Computed values

1. a Si dangling bond (backed by three Si) with added F near the interface of HfO2/SiO2 on Si(001) (model 2), 0.8 Å into the Si from interface 1, the upper (001) face of Si against SiO2: hybrid DFT (HSE06) (remark: one site in one model; the site was built around H, so may be tight; a lower structure may be missing; not checked against measurements) E$_b$ (positive if bound) vs. F_i at a depth of 6.6 Å in Si, at E$_F$ = E$_v$(Si) 2.40 eV, E$_b$ (relative to F_i at 6.6 Å depth in Si, E$_F$ = E$_V$ + E$_g$/2 of Si, positive if bound) 3.01 eV, energy gained on trapping F from an interstitial site 6.6 Å deep in the Si with E$_F$ at the bottom of the Si conduction band 2.73 eV